First-principles data

bcc Mo(100) with an ordered adlayer of one H atom per primitive surface cell (primitive surface cell) was studied in DFT (r2SCAN) (remark: the bare face reconstructs in a wider cell; the layer's order was imposed), where its average interfacial Mo-H bond length (added atoms to substrate) equals 1.89 Å.